rev-vdW-DF2 with spin-orbit coupling gives ML ZrS$_2$ atop polar ML CuGaP$_2$Se$_6$ (√3 × √3 R30° on 1 × 1, polar layer strained to fit, switching from the away-from-ZrS$_2$ to the toward-ZrS$_2$ dipole state) (remark: not checked against measurements) a change in valence band offset (ZrS$_2$ VBM minus polar-layer VBM) of -0.235 eV, a change in ΔE$_C$ (E$_C$ of ZrS$_2$ minus E$_C$ of the polar layer) of -0.290 eV and an atom-averaged electrostatic potential shift, ZrS$_2$ minus polar layer of 0.250 V. HSE06 on r2SCAN+rVV10 geometries predicts that ML PtSe$_2$ atop polar ML CuGaP$_2$Se$_6$ (√3 × √3 R30° on 1 × 1, polar layer strained to fit, switching from the away-from-PtSe$_2$ to the toward-PtSe$_2$ dipole state) (remark: not checked against measurements) has a change in valence band offset (PtSe$_2$ VBM minus polar-layer VBM) of -0.326 eV, a change in ΔE$_C$ (E$_C$ of PtSe$_2$ minus E$_C$ of the polar layer) of -0.513 eV and an atom-averaged electrostatic potential shift, PtSe$_2$ minus polar layer of 0.421 V.